Computed values

* ZnSn0.875Ge0.125P2 in I-42d, random alloy: r²SCAN avg. NN spacing (Sn–P) 2.52 Å, avg. NN spacing (Ge–P) 2.37 Å
* BaxSr1−xO (x = 0.108) in Fm-3m, randomly mixed alloy: r²SCAN avg. NN spacing (Ba–O) 2.68 Å, avg. NN spacing (Sr–O) 2.59 Å
* CuxAg1−xAlS2 (x = 0.75) in I-42d, randomly mixed alloy: r²SCAN avg. NN spacing (Cu–S) 2.32 Å, avg. NN spacing (Ag–S) 2.51 Å
* ScxY1−xAl3 (x = 0.75) in Pm-3m, randomly mixed alloy: r²SCAN avg. NN spacing (Sc–Al) 2.91 Å, avg. NN spacing (Y–Al) 2.96 Å
* Sr(BixSb1−x)2O6 (x = 0.25) in P-31m, randomly mixed alloy: r²SCAN avg. NN spacing (Bi–O) 2.10 Å, avg. NN spacing (Sb–O) 2.00 Å
* (VxRh1−x)2O3 (x = 0.75) in C2/c, randomly mixed alloy: r2SCAN+U avg. NN spacing (V–O) 2.03 Å, avg. NN spacing (Rh–O) 2.05 Å
* Y1.792La0.208O3 in Ia-3, random alloy: r²SCAN avg. NN spacing (Y–O) 2.29 Å, avg. NN spacing (La–O) 2.40 Å
* MgxPd1−xF2 (x = 0.5) in P42/mnm, randomly mixed alloy: r²SCAN avg. NN spacing (Mg–F) 2.02 Å, avg. NN spacing (Pd–F) 2.16 Å